beta-Si3N4 (P63/m), interstitial Ta, net spin 0 μB at charge -1 and 1 μB at charge -2, in a metastable form at charge -1; HISS (remark: one charge is never the lowest (negative U); a lower electronic state was found; the same atoms are lower as another defect; such values missed their lab check); emission width at 0 K (electron capture at charge -1): 0.49 eV; emission width at 0 K (hole capture at charge -2): 0.50 eV
wurtzite BeO (P63mc), vacancy of O, net spin 1 μB at charge +1 and 0 μB at charge 0; DD-r2SCAN (remark: such values missed their lab check); emission width at 0 K (electron capture at charge +1): 0.93 eV; emission width at 0 K (hole capture at charge 0): 1.00 eV
cubic Y<sub>2</sub>O<sub>3</sub>, Sb<sub>Y</sub> center, on the Y site with 6 O neighbours at a mean 2.28 Å, net spin 0 μB at charge 0 and 1 μB at charge -1, in a metastable form at charge -1; DD-r2SCAN (remark: one charge is never the lowest (negative U); the host also self-traps holes; such values missed their lab check); emission width at 0 K (hole capture at charge -1): 0.50 eV
corundum (Al<sub>2</sub>O<sub>3</sub>), H<sub>i</sub>–Hf<sub>Al</sub> complex, net spin 0 μB at charge 0 and 1 μB at charge -1; DD-r2SCAN (remark: such values missed their lab check); emission width at 0 K (hole capture at charge -1): 0.75 eV
zinc-blende SiGe (F-43m), P on Ge's site next to a vacancy of Ge, an ordered alloy, net spin 0 μB at charge +1 and 1 μB at charge 0, in a metastable form at charge 0; DFT-HSE06 (remark: the same atoms are lower as another defect; such values missed their lab check); emission width at 0 K (electron capture at charge +1): 0.10 eV
baddeleyite-type HfO<sub>2</sub>, H<sub>i</sub>–W<sub>Hf</sub> complex, net spin 2 μB at charge -1 and 1 μB at charge -2, in a metastable form at charge -2; HISS (remark: the host also self-traps holes; such values missed their lab check); emission width at 0 K (hole capture at charge -2): 0.53 eV
GaN, Fe<sub>i</sub> center, net spin 5 μB at charge +3 and 4 μB at charge +2; HISS (remark: such values missed their lab check); emission width at 0 K (electron capture at charge +3): 0.42 eV
GaAs, V<sub>Ga</sub>–As<sub>Ga</sub> complex, net spin 0 μB at charge -1 and 1 μB at charge -2; DD-r2SCAN (remark: such values missed their lab check); emission width at 0 K (hole capture at charge -2): 0.13 eV